Ru(0001), with a quarter layer of O in hcp hollows (2×2), surface Ru atom (bonded to O and 9 Ru, and to F of the adsorbate; 1.1 Å below the adsorbate-free surface's top heavy atom) beside intact adsorbed MoF6, coverage 0.99 per nm² by r2SCAN+rVV10 (remark: partly dissociated, with a bond stretched by over 18%) → r(Ru-O) 2.02 Å, lower end of the Ru–Ru bond-length range 2.57 Å, max. Ru-Ru bond distance 2.87 Å, surface–adsorbate Ru–F bond length 2.14 Å